Within DFT-PBEsol, the Al2Ti2CN(010) surface in Imm2 (6.2 Å film) is found to have a surface formation energy of 1.37 J/m².

The (100) face of Fe-Co-Ni compound Fe2CoNi in I4/mmm (7.3 Å film) was studied in MEAM (force field), where its surface formation energy equals 2.16 J/m².